Calculated properties

DFT-LDA gives ordered Ga₀.₇₅Al₀.₂₅ [I4/mmm] (at 8 GPa) a lowest optical phonon frequency at Γ (imaginary shown as negative) of 87.96 cm-1.
MACE-MPA-0 (machine-learned potential) predicts that CuPt-ordered InP₀.₅As₀.₅ [R3m] ((0001) plane strained biaxially by +2%, remaining dimensions unchanged) has a lowest optical phonon frequency at Γ (imaginary shown as negative) of 54.09 cm-1.
PET-OMAD-S (machine-learned potential) predicts that TaNb3As2N2 [Cm] has a lowest optical phonon frequency at Γ (imaginary shown as negative) of 134.5 cm-1.
SevenNet-0 (machine-learned potential) gives InGaO3 [R-3c] a lowest optical phonon frequency at Γ (imaginary shown as negative) of -167.1 cm-1.
DFT (PBE) predicts that MoSi2-type AlAu₂ [I4/mmm] has a lowest optical phonon frequency at Γ (imaginary shown as negative) of 80.76 cm-1.
DFT (PBE) gives HfGeO₄ [I4̄m2] a lowest optical phonon frequency at Γ (imaginary shown as negative) of 135.4 cm-1, a mean electronic dielectric constant ε_∞ of 4.243, a long-wavelength refractive index n_∞ averaged over polarisation directions of 2.060 and a birefringence Δn (n_e − n_o) of 0.010.
GFN1-xTB (tight binding) predicts that 4H-GeC [P63mc] (+1% biaxial strain in the (0001) plane) has a lowest optical phonon frequency at Γ (imaginary shown as negative) of 99.94 cm-1.
DFT (PBEsol) gives ordered Ga₀.₅Al₀.₅P₀.₅As₀.₅ [P3m1] ((0001) plane strained biaxially by +1%, remaining dimensions unchanged) a lowest optical phonon frequency at Γ (imaginary shown as negative) of 54.50 cm-1.